crystal, space group, theory, remark, result
Cu4Ni20W4CsTe4, "P4/mmm, No. 123", r²SCAN+rVV10, -, bulk modulus 65 GPa
(001) BiCs3O surface, "Cm, No. 8", r²SCAN+rVV10, -, surface energy 0.21 J/m²
W2RbO4F5, "P2/c, No. 13", HSE06+D3, -, calculated band gap 4.46 eV
CdCu2O4, "I4_1/a, No. 88", DFT (r2SCAN), -, net magnetic moment 0.00 μB per atom
Lu2Os2O7, Fd-3m, DFT (r2SCAN), the magnetic order is undecided, net magnetic moment 0.00 μB per atom
(001) InScCu2Ba3O5Te2 surface, "I4mm, No. 107", DFT (r2SCAN), may be polar, surface energy 0.69 J/m²
Ti11NiO24, "C2/m, No. 12", DFT (r2SCAN), -, calculated band gap 1.12 eV
WLu2O6, "P4_2/mnm, No. 136", DFT (r2SCAN), -, density 8.98 g/cm³; energy above competing phases 70 meV/atom; cohesive energy 6.95 eV/atom